Computed values

ruthenium thermal ALD on the Ru(0001) surface by alternating Ru(PF₃)₅ and H₂ pulses, doses: 10 Pa for 2 s then 100 Pa for 10 s, with 5 s purges | a mean-field microkinetic model on optB88-vdW//rev-vdW-DF2 (worse than guessing on published processes) (remark: this model missed its lab check; no growth of Ru; that may be false, as this functional puts deposition too far uphill) | net GPC (Ru, 100 °C) 0.00 atoms/nm² | net GPC (Ru, 200 °C) 0.00 atoms/nm² | net GPC (Ru, 300 °C) 0.00 atoms/nm² | net GPC (Ru, 400 °C) 0.00 atoms/nm²
thermal ALD of RuSi on Ru/Si-terminated CsCl-type RuSi(110) from RuCp2, then SiCl4, then H2, doses: 10 Pa for 2 s then 100 Pa for 10 s then 100 Pa for 10 s, with 5 s purges | a mean-field microkinetic model on r²SCAN+rVV10//rev-vdW-DF2 (worse than guessing on published processes) (remark: this model missed its lab check; growth from the precursor alone may be false; the model has no sink for the precursor's carbon, so any that stays limits growth; no growth of RuSi; that may be false, as this functional puts deposition too far uphill; not yet steady) | net GPC (Ru, 200 °C) 0.00 atoms/nm² | net GPC (Si, 200 °C) 0.00 atoms/nm²